Formula; System; Method; Remark; Result
W in place of one Cu atom 2.5 Å below the Cu(110) surface; -; rev-vdW-DF2; this method missed its lab check on pure metals; "substitutional formation energy E_form (W supplied by solid tungsten, Cu removed to solid copper) 2.04 eV; solute segregation energy (zero at the corresponding site 3.7 Å deep, negative where this site is more stable) -0.01 eV"
single In-for-Co substitution 0.7 Å under the terminating Si plane of CoSi₂(111); In moves off-site on relaxation; rev-vdW-DF2; "this method missed its lab check on pure metals; the thin clean slab is slightly more stable with its upper planes slid"; substitution energy of In for Co (In referenced to gas-phase InH₃ minus 3/2 H₂, Co to ferromagnetic bulk Co) -0.80 eV
Ru atom occupying an Ta site in amorphous Ta₄N; unweighted average over sites; r²SCAN; "not checked against measurements; a learned potential made the glass"; substitutional defect formation energy (bulk Ru and bulk Ta reservoirs) 0.09 eV
Mo atom occupying an W site in amorphous W₆₄B₂₀N₁₆; unweighted average over sites; r²SCAN; "not checked against measurements; a learned potential made the glass"; substitutional defect formation energy (bulk Mo and bulk W reservoirs) -0.24 eV
Ti in place of one Pd atom in the top plane of the Pd(100) surface; -; RPBE on rescaled rev-vdW-DF2 geometries; the same calculation in rev-vdW-DF2 missed its lab check on pure metals; "substitutional formation energy E_form (Ti supplied by solid titanium, Pd removed to solid palladium) -2.43 eV; solute segregation energy (zero at the corresponding site 3.9 Å deep, negative where this site is more stable) 0.79 eV"
Ag substituting for one Ta atom at a depth of 2.2 Å in Ta(110); -; rev-vdW-DF2; this method missed its lab check on pure metals; "substitutional formation energy E_form (Ag supplied by solid silver, Ta removed to solid tantalum) 1.20 eV; solute segregation energy (zero at the corresponding site 4.6 Å deep, negative where this site is more stable) 0.54 eV"
I substituting for one Ru atom at a depth of 0.7 Å in Ru(101̄0); I moves off-site on relaxation; r2SCAN+rVV10 on rescaled rev-vdW-DF2 geometries; the same calculation in rev-vdW-DF2 missed its lab check on pure metals; "substitution energy of I for Ru (I referenced to gas-phase HI minus ½ H₂, Ru to solid Ru) -1.63 eV; solute segregation energy (zero at the corresponding site 4.6 Å deep, negative where this site is more stable) -5.59 eV"
substitutional Ru at a lattice site 0.7 Å below the stepped Mo(321) surface; -; rev-vdW-DF2; this method missed its lab check on pure metals; "substitutional formation energy E_form (Ru supplied by solid ruthenium, Mo removed to solid molybdenum) 0.05 eV; solute segregation energy (zero at the corresponding site 4.0 Å deep, negative where this site is more stable) -0.48 eV"
substitutional Br at a top-layer Si site of Ni/Si-terminated NiSi(010); indexed with b < a < c, Br off-site after relaxation; RPBE on rescaled rev-vdW-DF2 geometries; the same calculation in rev-vdW-DF2 missed its lab check on pure metals; "substitution energy of Br for Si (Br referenced to gas-phase HBr minus ½ H₂, Si to solid Si) -0.55 eV; solute segregation energy (zero at the corresponding site 5.0 Å deep, negative where this site is more stable) -4.29 eV"
Ge in place of one Rh atom 0.7 Å below the stepped Rh(211) surface; -; BEEF-vdW on rescaled rev-vdW-DF2 geometries; the same calculation in rev-vdW-DF2 missed its lab check on pure metals; "substitutional formation energy E_form (Ge supplied by solid germanium, Rh removed to solid rhodium) -1.71 eV; solute segregation energy (zero at the corresponding site 4.5 Å deep, negative where this site is more stable) -1.11 eV"
N-terminated ε-TaN(101̄1) with one Ta atom 3.3 Å below the surface replaced by F; F moves off-site on relaxation; BEEF-vdW on rescaled rev-vdW-DF2 geometries; the same calculation in rev-vdW-DF2 missed its lab check on pure metals; substitution energy of F for Ta (F referenced to gas-phase HF minus ½ H₂, Ta to solid Ta) 4.18 eV
single Ru-for-Mo substitution 4.1 Å under the terminating Si plane of Mo₃Si(110); -; r2SCAN+rVV10 on rescaled rev-vdW-DF2 geometries; the same calculation in rev-vdW-DF2 missed its lab check on pure metals; substitutional formation energy E_form (Ru supplied by solid ruthenium, Mo removed to solid molybdenum) 0.47 eV
Cu atom occupying an Ta site in amorphous Ta₄₀W₃₅Si₂₅; unweighted average over sites; RPBE on r2SCAN geometries; "not checked against measurements; a learned potential made the glass; only 2 sites gave a value"; substitutional defect formation energy (bulk Cu and bulk Ta reservoirs) 0.94 eV
Mg substituting for one W atom at a depth of 4.4 Å in W(110); -; BEEF-vdW on rescaled rev-vdW-DF2 geometries; the same calculation in rev-vdW-DF2 missed its lab check on pure metals; substitutional formation energy E_form (Mg supplied by solid magnesium, W removed to solid tungsten) 1.26 eV
single Al-for-Ir substitution 0.6 Å under the terminating Si plane of IrSi(011); indexed with b < a < c, Al off-site after relaxation; r2SCAN+rVV10 on rescaled rev-vdW-DF2 geometries; the same calculation in rev-vdW-DF2 missed its lab check on pure metals; substitutional formation energy E_form (Al supplied by solid aluminum, Ir removed to solid iridium) 0.55 eV
Re on Ta's site in amorphous TaN; mean over sites; r²SCAN; "not checked against measurements; a learned potential made the glass"; substitutional defect formation energy (bulk Re and bulk Ta reservoirs) 2.44 eV
Na on Ta's site in amorphous TaN; mean over sites; RPBE on r2SCAN geometries; "not checked against measurements; a learned potential made the glass"; substitutional defect formation energy (bulk Na and bulk Ta reservoirs) 1.36 eV
Ru in place of one Si atom in the top plane of the Si-terminated MnP-type RhSi(011) surface; cell edges b₀ < a₀ < c₀; rev-vdW-DF2; this method missed its lab check on pure metals; "substitutional formation energy E_form (Ru supplied by solid ruthenium, Si removed to solid silicon) 3.37 eV; solute segregation energy (zero at the corresponding site 4.2 Å deep, negative where this site is more stable) -0.60 eV"
substitutional B on the Si site 0.5 Å below the Si/Ti-terminated C54-TiSi₂(131) surface; shortest axis a, longest axis c; r2SCAN+rVV10 on rescaled rev-vdW-DF2 geometries; "the same calculation in rev-vdW-DF2 missed its lab check on pure metals; a host atom moved far off its site"; "E_subst for B replacing Si, with μ(B) = E(BH₃, gas) − (3/2)E(H₂, gas) and μ(Si) = E(solid Si) per atom -0.27 eV; solute segregation energy (zero at the corresponding site 4.6 Å deep, negative where this site is more stable) -0.98 eV"
P_Mo defect 5.0 Å beneath the Si-terminated surface of tetragonal MoSi₂(112); -; r2SCAN+rVV10 on rescaled rev-vdW-DF2 geometries; the same calculation in rev-vdW-DF2 missed its lab check on pure metals; E_subst for P replacing Mo, with μ(P) = E(PH₃, gas) − (3/2)E(H₂, gas) and μ(Mo) = E(solid Mo) per atom 5.02 eV
single Mg-for-Ta substitution 4.2 Å under the terminating Si plane of TaSi₂(101̄2); -; rev-vdW-DF2; this method missed its lab check on pure metals; substitutional formation energy E_form (Mg supplied by solid magnesium, Ta removed to solid tantalum) 2.75 eV
single Ta-for-Zr substitution 4.6 Å under the terminating Si plane of ZrSi₂(021); axes c < a < b; BEEF-vdW on rescaled rev-vdW-DF2 geometries; the same calculation in rev-vdW-DF2 missed its lab check on pure metals; substitutional formation energy E_form (Ta supplied by solid tantalum, Zr removed to solid zirconium) 1.01 eV
S_Ru in RuSi(110) (CsCl type, Ru/Si termination, depth 4.2 Å); -; RPBE on rescaled rev-vdW-DF2 geometries; the same calculation in rev-vdW-DF2 missed its lab check on pure metals; energy to replace one ruthenium atom with sulfur, using gaseous H₂S minus H₂ as the source and solid ruthenium as the sink 4.58 eV
Al atom occupying an Ru site in amorphous Ru₇₀Ta₃₀; unweighted average over sites; PBEsol on r2SCAN geometries; "not checked against measurements; a learned potential made the glass"; substitutional defect formation energy (bulk Al and bulk Ru reservoirs) -0.77 eV
substitutional I at the Sc site 4.9 Å below the Al/Sc-terminated Al₃Sc(111) surface; -; rev-vdW-DF2; this method missed its lab check on pure metals; substitution energy of I for Sc (I referenced to gas-phase HI minus ½ H₂, Sc to solid Sc) 5.00 eV
Br in place of one Rh atom 2.3 Å below the Al/Rh-terminated RhAl(110) surface; -; BEEF-vdW on rescaled rev-vdW-DF2 geometries; "the same calculation in rev-vdW-DF2 missed its lab check on pure metals; metastable, as the impurity lies over 1 eV lower away from the site"; "substitution energy of Br for Rh (Br referenced to gas-phase HBr minus ½ H₂, Rh to solid Rh) 5.11 eV; solute segregation energy (zero at the corresponding site 4.3 Å deep, negative where this site is more stable) -1.06 eV"
Si in place of one Al atom in the top plane of the Al-terminated NiAl(100) surface; -; r2SCAN+rVV10 on rescaled rev-vdW-DF2 geometries; "the same calculation in rev-vdW-DF2 missed its lab check on pure metals; the clean slab may be magnetic"; substitutional formation energy E_form (Si supplied by solid silicon, Al removed to solid aluminum) 0.36 eV
substitutional Ru at the Al site 2.2 Å below the Al/Ir-terminated IrAl(110) surface; -; rev-vdW-DF2; this method missed its lab check on pure metals; "substitutional formation energy E_form (Ru supplied by solid ruthenium, Al removed to solid aluminum) 3.69 eV; solute segregation energy (zero at the corresponding site 4.4 Å deep, negative where this site is more stable) -0.39 eV"
Mo atom occupying an Ta site in amorphous Cu₅₀Ta₅₀; unweighted average over sites; r²SCAN; "not checked against measurements; a learned potential made the glass; only 2 sites gave a value"; substitutional defect formation energy (bulk Mo and bulk Ta reservoirs) 0.08 eV
C substituting for one Al atom at a depth of 2.7 Å in Al-terminated γ-TiAl(110); indices with respect to the four-atom unit cell, C leaves the site during geometry optimization; rev-vdW-DF2; "this method missed its lab check on pure metals; metastable, as a structure with a displaced host atom lies over 1 eV lower"; "ΔE for host + CH₄(g) → host with C in place of one Al + 2 H₂(g) + Al(s) 2.88 eV; solute segregation energy (zero at the corresponding site 5.5 Å deep, negative where this site is more stable) -0.17 eV"
W substituting for one Ir atom at a depth of 2.2 Å in Ir(111); -; rev-vdW-DF2; this method missed its lab check on pure metals; "substitutional formation energy E_form (W supplied by solid tungsten, Ir removed to solid iridium) -1.76 eV; solute segregation energy (zero at the corresponding site 4.4 Å deep, negative where this site is more stable) -0.48 eV"
Ge in place of one Al atom 1.1 Å below the Al-terminated Al3Ta(110) surface; -; r2SCAN+rVV10 on rescaled rev-vdW-DF2 geometries; the same calculation in rev-vdW-DF2 missed its lab check on pure metals; "substitutional formation energy E_form (Ge supplied by solid germanium, Al removed to solid aluminum) 0.27 eV; solute segregation energy (zero at the corresponding site 4.0 Å deep, negative where this site is more stable) -0.18 eV"